First-principles data

Calculations on Cs2ZrBr5Cl [#107] with r2SCAN (remark: doubtful) yield a mh* (harmonic average over directions) of 1.351 m_0.

With r²SCAN+rVV10, we obtain for Ti2SnPtS8 [#156] (ε_biax = -2.4% in the (0001) plane) a cell parameter a of 3.432 Å, a cell length c of 23.18 Å, a crystallographic density Dx of 4.678 g/cm3, a mean NN distance of 2.432 Å, a minimum first-shell distance around Pt of 2.367 Å and a first-shell Pt bond distance (max.) of 2.369 Å.

Calculations on TiWN2 [#156] (ε_[1-100] = +0.8%, uniaxial) with PBEsol yield a mean lateral strain ε_lat of -0.286 %.

With AM05, we obtain for Mg3Zr4Al [#123] a volume per atom of 20.7 A^3/atom.